First-principles data

crystal  functional  remark  result
cubic NaCl (100) on a tetragonal BaWO$_4$ (001) substrate  r2SCAN+rVV10  -  ideal work of separation (W$_{sep}$) 0.615 J/m2; shortest interatomic distance across the interface 2.29 Å; potential step due to the interface dipole -0.313 eV
Ir$_3$Be electrode on a-HfSiO$_4$  r2SCAN with HSE06 band edges  a learned potential made the glass; doubtful  E$_F$ − E$_v$ at the interface 3.89 eV
H-phase Ti$_2$AlN (10$\bar{1}$0) on a tetragonal SnO$_2$ (100) substrate, coincidence cell 2  r2SCAN+rVV10  this method failed a lab check: work of separation  ideal work of separation (W$_{sep}$) 2.32 J/m2
P-3m1 TiTe2(0001) on Fm-3m Li2S(110)  r2SCAN+rVV10  this method failed a lab check: work of separation  ideal work of separation (W$_{sep}$) 0.270 J/m2
ZnTe (110) contacted by Hf$_3$Si$_2$  r2SCAN  -  interfacial energy 1.05 J/m2
B-type pentoxide-type Nb$_2$O$_5$ (100) covered by Ir (001)  r2SCAN+rVV10  this method failed a lab check: a work of adhesion's change between two substrates  separation work 1.80 J/m2; min(W$_{sep}$, 2γ_metal) 1.80 J/m2; contact angle 120 °
L12 Ni$_3$Si (100) on a fcc Cu (100) substrate, coincidence cell 2  r2SCAN+rVV10  -  ideal work of separation (W$_{sep}$) 5.00 J/m2; shortest interatomic distance across the interface 2.48 Å; Φ(film) − Φ(substrate) 0.363 eV
P42/mnm MgF2(100) on Immm CsS(011)  r2SCAN+rVV10  -  ideal work of separation (W$_{sep}$) 0.166 J/m2; shortest interatomic distance across the interface 3.04 Å; potential step due to the interface dipole 0.328 eV
hexagonal Ru (10$\bar{1}$1) on a hexagonal WC (11$\bar{2}$0) substrate, coincidence cell 4  r2SCAN+rVV10  -  ideal work of separation (W$_{sep}$) 6.12 J/m2; shortest interatomic distance across the interface 1.96 Å; Φ(film) − Φ(substrate) 0.199 eV
Fm-3m Ag(100) on P4/nmm PbBrF(001)  r2SCAN+rVV10 with HSE06 band edges  this method failed a lab check: a barrier's change between two metals on one substrate  E$_c$ − E$_F$ at the interface -0.0601 eV; E$_F$ − E$_v$ at the interface 3.32 eV
1L-ZrSeS/1L-W$_{0.75}$Mo$_{0.25}$S$_2$  r2SCAN+rVV10 with HSE06 band edges  -  conduction band offset of the top layer with respect to the bottom layer -0.921 eV
rhombohedral CdCl$_2$ (0001)/monoclinic TiS$_3$ (001) heterojunction, coincidence cell 2  r2SCAN+rVV10 with HSE06 band edges  -  valence band offset of the film with respect to the substrate -2.90 eV; conduction band offset of the film with respect to the substrate 0.878 eV